{"compound": "ordered In0.5Ga0.5Se0.75Te0.25", "space_group": "Cm, monoclinic", "system": "(100) in-plane biaxial strain of +2%, no out-of-plane cell relaxation", "method": "r²SCAN+D3(BJ)", "lowest Γ-point phonon frequency excluding acoustic modes (imaginary reported as negative) [cm⁻¹]": 43.90}